We ran HSE06-D3(BJ)//r²SCAN+rVV10 on bis(ethylcyclopentadienyl)ruthenium adsorbed on a full inhibitor layer of butyltrihydroxysilane (bound by Si(nBu)(OH)3 + H* → SiC4H11O2* + H2O; 2.8 per nm²), less one molecule per cell, on amorphous SiO2 with 4.1 OH per nm² (1.45 nm² cell) (remark: not checked against measurements; one patch of a glass that a learned potential made; the slab has a lower form) and found that its E_ads of the molecule (negative = bound) is -1.11 eV.
We ran r²SCAN+rVV10 on substoichiometric polar Pca2_1 HfO2 with uncompensated oxygen vacancies occupying 3.12% of the O sublattice (0% biaxially strained (111) film, modeled with a cell of Hf32O62) and found that its Q_Bader(Hf), mean is 2.65 e and its Q_Bader(O), mean is -1.37 e.
We ran GGA-PBEsol on Lu2Cu2In [P4/mbm] (r2SCAN structure) and found that its average Fermi velocity is 4.70 ×10⁵ m/s.
We ran HSE on CaPd5 [P6/mmm, no. 191] (remark: not checked against measurements; this method has a lower state, which isn't used) and found that its resistivity–mean free path product for transport along a, constant-λ approximation is 13.2 ×10⁻¹⁶ Ω m², its product of bulk resistivity and electron mean free path for current along c, with constant mean free path is 7.14 ×10⁻¹⁶ Ω m² and its directionally averaged resistivity–mean free path product, constant-λ approximation is 10.3 ×10⁻¹⁶ Ω m².
When a free-standing rock-salt (Fm-3m) AlN(110) slab with 3 cation layers (uncovered surfaces) is calculated with r²SCAN+rVV10 (remark: not checked against measurements; unsure, as the film's gap is nearly or fully closed in r2SCAN+rVV10; rough), the singlet-to-triplet excitation energy is 1.5 eV.
We ran DFT-LDA on Mg-doped, O-deficient tetragonal Hf0.5Zr0.5O2 (P42/nmc) with Mg on 3.12% of cation sites and compensating vacancies on 1.56% of O sites (coherent with the (001) plane of the polar phase at -1% biaxial strain, in its own most stable orientation, one SQS supercell (Zr16Hf15MgO63)) (remark: not checked against measurements) and found that its smallest pseudocubic lattice constant is 4.946 Å, its second-longest pseudocubic lattice parameter is 5.030 Å and its length of the longest pseudocubic cell edge is 5.136 Å.
We ran ωB97M-V/SMD//B3LYP-D4 with 12 explicit outer waters on the ionization equilibrium [Ag(NH2OH)(H2O)2]⁺ ⇌ H⁺ + [Ag(NH2OH)(OH)] + H2O in aqueous media (ligand, in any protonation state: hydroxylamine) (remark: this method missed its lab check; the method's mean absolute error on like measurements is 1.6 log units) and found that its acid dissociation constant (pKa) at 25 °C is 9.4 and its standard Gibbs energy of reaction (ΔrG°) at 25 °C is 53.8 kJ/mol.
We ran ωB97X-D3(BJ) on the transition state for the oxidative addition reaction MoCl4 + H2 → MoH2Cl4 in the gas phase (reaction path with spin multiplicity 1) and found that its H–H distance of the bond being broken is 2.81 Å, its Mayer bond order (MBO) of the H–H bond being broken is 0.00 and its length of the developing molybdenum–hydrogen bond is 1.62 Å.
We ran GGA-PBEsol on oxygen atoms inserted at random interstitial positions in AlRh [Pm-3m, no. 221] (6.1 defects per 100 lattice sites) and found that its closest O···O contact is 2.37 Å, its d_min(O–Al) is 1.75 Å, its d_min(O–Rh) is 2.02 Å, its closest Al···Al contact is 2.76 Å, its d_min(Al–Rh) is 2.32 Å and its closest Rh···Rh contact is 2.67 Å.
We ran DFT-LDA on GaN in the layered hexagonal phase, with the layers constrained to be flat (on a wurtzite-phase (0001) template at 0% epitaxial strain) (remark: the same calculation in HSE06 missed its lab check) and found that its computed Eg is 2.2 eV.
When an O atom (bonded to 2 In and 1 Ga; 2.07 Å from the defect) at interstitial H (charge -1; as a hydroxyl; nearest metals Ga at 2.4 Å, In at 2.6 Å, Zn at 2.7 Å, In at 2.7 Å and In at 2.9 Å) in non-crystalline In–Ga–Zn oxide with [In]:[Ga]:[Zn] = 3:1:2 is calculated with HSE06 on r²SCAN geometries (remark: such values missed their lab check; a learned potential made the glass; metals trap two of the electrons, and in HSE06 such forms are almost never as stable as charge +1; includes a lasting rearrangement of the glass), the ¹⁷O NMR quadrupolar coupling parameter C_Q is 5.11 MHz.
We ran r²SCAN + a Boltzmann size-effect model on C14 Laves phase Cu3Mg2Si ((0001) single crystal, in-plane transport perpendicular to [11-20], fully diffuse surface scattering (p = 0)) (remark: not checked against measurements; its bulk resistivity comes from a calculation that missed its lab check) and found that its line resistivity at 295 K (5 nm CD, aspect ratio 1) is 58.3 micro-ohm cm, its line resistivity at 295 K (10 nm CD, aspect ratio 1) is 33.3 micro-ohm cm and its line resistivity at 295 K (20 nm CD, aspect ratio 1) is 20.9 micro-ohm cm.